## C10H8N2S2 (P21/c), at 1 GPa
GW (G₀W₀@r²SCAN) results
computed Eg^dir: 4.944 eV

## CsIF (I4/mmm, no. 139)
r2SCAN results
orientationally averaged effective hole mass (harmonic average): 1.520 m_e
G_VRH: 6.94 GPa
polycrystalline Young's modulus (Hill): 18.58 GPa
elastic tensor component C11: 25.32 GPa
elastic tensor component C12: 10.29 GPa

## MgYPd4SnPb (C2/m, no. 12)
PET-OMat-S (machine-learned potential) results
cell volume per atom: 19.0 Å³ per atom

## RuIr3O8 (Immm, no. 71), biaxial ε∥ = -1%, (100) plane
r2SCAN results
cell parameter a: 6.365 Å
unit cell dimension b: 6.299 Å
c: 6.303 Å
volumetric mass density: 10.59 g/cm^3
average nearest-neighbor distance ⟨dNN⟩: 1.948 Å
shortest Ir–neighbor distance in the first coordination shell: 1.949 Å

## Ti2Mo8AlNi (P-1)
EAM (force field) results
G_VRH: 86.73 GPa
polycrystalline Young's modulus (Hill): 224.1 GPa
Poisson's ratio (Voigt–Reuss–Hill average): 0.292
polycrystalline longitudinal sound velocity: 5.942 km s⁻¹
transverse sound velocity vt of the polycrystalline aggregate: 3.221 km s⁻¹
Debye temperature ΘD from the average sound velocity: 427.3 K

## α-tellurium dioxide (P41212, no. 92)
r2SCAN results
computed band gap: 3.41 eV
observed: optical gap 3.75 eV (α)

## PdRu6 (R-3m, no. 166)
PET-OMAD-S (machine-learned potential) results
cell volume per atom: 13.5 Å³ per atom

## AgScSe2 (P42/m)
r²SCAN0 results
computed band gap: 4.11 eV

## Cd3Zn3S2Se4 (Pm), -0.8% biaxial strain in the (001) plane
Stillinger-Weber (force field) results
cell volume per atom: 23.8 Å³ per atom

## Cd4S2SeTe (I-42m)
Stillinger-Weber (force field) results
bulk modulus K: 54 GPa

## Mg5Y (C2/m, no. 12)
LAK results
remark: doubtful: it includes the strain energy of another functional's geometry
relative energy E_rel (reference: Cmmm structure): 31.04 meV per atom

## Hg7In (Fm-3m, no. 225)
HISS results
cell volume per atom: 25.7 Å³ per atom

## CdHgZn2S4 (Aem2)
r2SCAN results
cell volume per atom: 22.4 Å³ per atom

## Rb5CuAs2 (R-3m, no. 166)
HSE12s results
computed band gap: 1.08 eV

## LuFeSi (P4/nmm)
r2SCAN results
minimum optical phonon frequency ω_min at the Γ point (imaginary modes negative): 99.70 cm⁻¹

## Au6In5 (C2/m, no. 12)
MACE-MPA-0 (machine-learned potential) results
G_VRH: 11.10 GPa
polycrystalline Young's modulus (Hill): 31.43 GPa
Poisson's ratio (Voigt–Reuss–Hill average): 0.416
polycrystalline longitudinal sound velocity: 2.534 km s⁻¹
transverse sound velocity vt of the polycrystalline aggregate: 0.959 km s⁻¹
Debye temperature ΘD from the average sound velocity: 115.7 K

## Li3CuCl4 (R3m, no. 160)
PBEsol results
minimum optical phonon frequency ω_min at the Γ point (imaginary modes negative): 30.36 cm⁻¹
average high-frequency dielectric constant: 3.054
orientationally averaged refractive index in the long-wavelength limit: 1.748

## Zr3Ga3Al2 (Pmmm, no. 47), biaxial ε∥ = -0.75%, (100) plane
optB86b-vdW results
computed band gap: 0.00 eV

## SrMgNiPdSi2 (Cm)
r2SCAN results
volumetric mass density: 4.982 g/cm^3
average nearest-neighbor distance ⟨dNN⟩: 2.602 Å

## MgCu2SiS4 (Pmn21)
PBEsol results
orientationally averaged effective hole mass (harmonic average): 0.746 m_e

## CrIr2 (Cmcm, no. 63)
PBEsol+DMFT results
maximum PM-phase persistent d-shell moment: 0.225 μB
max. instantaneous d moment: 2.050 μB
quasiparticle mass renormalization: 1.152

## Al6Te2Se3S (P3m1, no. 156), (0001) in-plane biaxial strain of +2%, no out-of-plane cell relaxation
HSE06+D3 results
electron band mass: 0.45 m_e

## SrLa2Se2F4 (I4/mmm, no. 139), using the SrLa2S2F4 cell parameters
AM05 results
computed band gap: 1.19 eV

## CaMn2NP (Cmcm, no. 63)
MACE-MPA-0 (machine-learned potential) results
minimum optical phonon frequency ω_min at the Γ point (imaginary modes negative): 136.5 cm⁻¹